Calculations on the recoil ejection of Mo from the surface of bare Mo(211) (kick along the outward normal to the Mo atom, which has 8 Mo-Mo bonds to the surface and is outermost, 0.97 nm² cell at 0 K, one trajectory after a recoil of 7.444 eV) with r²SCAN molecular dynamics yield a kinetic energy of Mo along the surface normal at t = 160.73 fs of 0.72 eV and a kinetic energy of Mo along the surface normal at t = 208.73 fs of 0.52 eV.